PBE0@PBE run on CHfSiO₆ (P1) finished: computed Eg = 7.51 eV
LDA run on zirconium germanate (I4̄m2), +3% biaxial strain in the (110) plane finished: computed Eg = 2.95 eV
WC run on phenacite-type germanium nitride, +3% biaxial strain in the (0001) plane finished: computed Eg = 0.99 eV
LDA run on zirconium monosilicide (P6₃/mmc), +1.6% biaxial strain in the (0001) plane finished: computed Eg = 0.00 eV; vs measured: unstrained ZrSi (phase not stated): band gap 0 eV (metallic, no gap)
LDA (VWN) run on Au2Ge2Te5 (P-3m1) finished: computed Eg = 0.00 eV
PBE run on VMoF₆Cl₂ (Fm3̄m) (remark: not the ground state) finished: computed Eg = 0.00 eV
r²SCAN run on ScInCu₂O₄ (P312) finished: computed Eg = 1.46 eV
r²SCAN run on V₃Nb₂Ta₂N₇ (C2/m), -1.2% biaxial strain in the (001) plane finished: computed Eg = 0.00 eV
HSE06@PBE run on Al3As2Sb (I-4m2), -1.5% uniaxial strain along [001] finished: computed Eg = 1.80 eV
optB88-vdW run on SnSi₂Ge₃ (P3m1), +1% biaxial strain in the (0001) plane, other dimensions held finished: computed Eg = 0.00 eV
PBEsol run on In₂Lu₃P₅ (C2/m) finished: computed Eg = 0.00 eV
PBE0@PBE run on potassium hexachlororhenate (Fm3̄m), on the lattice of K2ReBr6 finished: computed Eg = 3.72 eV
r²SCAN run on CoMo₂S₄ (C2/m) finished: computed Eg = 0.00 eV
GW (G₀W₀@PBE) run on Al₃ScO₆ (Cm) finished: computed Eg = 6.99 eV
HSE06@PBE run on Hf₂SrBaO₆ (I4̄2m) finished: computed Eg = 5.61 eV
HSE06@PBE run on AlGa₂As₃ (Imm2), +1.5% biaxial strain in the (001) plane, other dimensions held finished: computed Eg = 1.39 eV
LDA run on Zn₃Mg₃SSe₅ (Cm), +0.75% biaxial strain in the (001) plane finished: computed Eg = 1.69 eV
LDA run on rock-salt AgCl (Fm-3m), +1.5% biaxial strain in the (110) plane finished: computed Eg = 0.53 eV; vs measured: unstrained AgCl (Fm-3m): band gap 3.28 eV
GLLB-SC run on ordered In₀.₅Al₀.₅P (P4̄m2), +2.4% uniaxial strain along [001] finished: computed Eg = 2.48 eV; vs measured: In0.5Al0.5P (alloy, F-43m): smallest direct gap 2.61 eV (film, 6e+17 carriers per cm³, p-type cladding layer in laser structure, photoreflectance)
LDA run on In₆GeS (P6̄m2), at 1 GPa finished: computed Eg = 0.00 eV
PBE0@PBE run on Cd₄S₂TeSe (Pm), Pm order with 46% unlike pairs finished: computed Eg = 1.85 eV
HSEsol run on Al₃Ga₄As₇ (R3m) finished: computed Eg = 1.65 eV
PBE run on VHf₂CN₂ (P3̄m1) (remark: doubtful) finished: computed Eg = 0.00 eV
PBEsol+D3 run on Al₂GaPAs₂ (P3m1), +0.75% uniaxial strain along [0001] finished: computed Eg = 1.18 eV